{"compound": "α-cristobalite SiO2(101) with 4.9 single silanols per nm²", "system": "Hf atom (in C4H13HfN2O; bonded to 2 N and O, and to 2 O of the surface) of the adsorbed product of the step O-Hf(C5H5)(NMe2)2* + H2O → O-Hf(NMe2)2(OH)* + CpH (earlier: HfCp(NMe2)3 binds at O-H and loses NMe2 as HNMe2), coverage 0.61 per nm²", "method": "r2SCAN+rVV10", "remark": "the product may have lower forms", "length of the shortest hafnium–nitrogen bond [Å]": 2.01, "max. Hf-N bond distance [Å]": 2.10, "bond distance R(Hf–O) [Å]": 2.05, "min. Hf-O bond length (to surface) [Å]": 1.95, "longest Hf–O(surf) bond length [Å]": 2.39, "height relative to the topmost heavy atom of the surface before adsorption [Å]": 1.2}